Calculated properties

We ran GGA-PBEsol on diffusion of the Se_{Ge}-V_{Ge} complex in Ge (path: the lowest for long-range travel, charge -2) and found that its activation barrier for hopping is 0.95 eV.
We ran r²SCAN on r²SCAN+rVV10 geometries on reacted GeH4 (split into GeH2 (on Ir) and 2 × H (on Ir)) on Ir(111), with a quarter layer of O in fcc hollows (2×2) (coverage 0.98 per nm²) (remark: other products may be lower) and found that its electron work function (EWF) with adsorbate is 5.41 eV.
When a Cl atom (bonded to O of the surface) of reacted Cl2 (split into Cl (on O) and Cl (on Al)) on Al₂O₃(0001) (α phase, clean surface) (adsorbed at a surface density of 0.73 × 10¹⁴ per cm²) is calculated with r²SCAN ΔSCF on r²SCAN+rVV10 geometries (remark: its lab check passed, but had no case like this; other products may be lower; less sure, as electrons probably drifted into a level that the hole pulls down), the Cl 2p3/2 BE (vs. E_vac of the adsorbate-free surface, one-point calibration to experiment) is 205.30 eV.
When the reaction CH3NH2* → CH2NH2* + H* on Al/Sc-terminated Al3Sc(111) is calculated with rev-vdW-DF2 (remark: this method missed its lab check), the activation energy from the adsorbed reactant is 1.38 eV and the transition-state energy referenced to the vapor-phase reactant is 0.22 eV.
When the vapor-phase elimination of atomic F from RuF₂Cl₂ to give RuFCl₂ is calculated with CCSD(T)//ωB97X-D3(BJ) (remark: not checked against measurements; some of this molecule's thresholds have a large triples correction; a ground state's spin is unsure), the bond strength (BDE, 0 K) is 3.10 eV.
When the dissociation of gaseous HfCl₄(NH₃) into HfCl₄ and NH₃ is calculated with r²SCAN-D4//ωB97X-D3(BJ) (remark: not checked against measurements), the bond strength (BDE, 0 K) is 0.94 eV.
We ran HSE06 on r²SCAN geometries on an O atom (bonded to 3 In and 1 Zn; 2.94 Å from the defect) at an O vacancy (charge +2; the missing O was bonded to 3 In and 1 Zn; nearest metals Zn at 2.3 Å, In at 2.3 Å, In at 2.4 Å, In at 2.7 Å and Zn at 3.1 Å) in amorphous 10:1:1 indium-gallium-zinc oxide (remark: such values missed their lab check; a learned potential made the glass) and found that its electric quadrupole coupling constant C_Q of the O-17 nucleus is 3.17 MHz.
When tetragonal (P42/nmc) HfO2 with Al on 3.12% of the cation sites and Ta on 3.12% of the cation sites (stress-free, one quasi-random Hf30AlTaO64 cell) is calculated with HSE06 on r²SCAN+rVV10 geometries (remark: not checked against measurements; the tetragonal cell is distorted, and is tetragonal only on average), the computed band-gap energy (counting any defect levels) is 5.7 eV.